DFT results

Task: estimate the r²SCAN result for ZrTaC<sub>2</sub> (I4<sub>1</sub>/amd).
Answer: magnetic moment 0.00 Bohr magnetons per atom

Q: What does r2SCAN+rVV10 give for KBa3Bi4O12 (Pmm2)?
A: The magnetic moment is 0.00 Bohr magnetons per atom.